formula	symmetry	case	method	WF [eV]
tetragonal CoLaP2Pd	P4/nmm	(1 1 0) surface plane, 6.2 Å slab	HSE06	3.96
Ti3Zn2Ga	P4/mmm	(110) surface, 7.9 Å film	LDA	4.09
Hf3Cu	P4/mmm	(110) surface, 6.6 Å film	r2SCAN+rVV10	4.04
monoclinic Nb3Ru5Ti2	C2/m	(1 0 0) surface plane, 6.5 Å slab	HSE06	3.58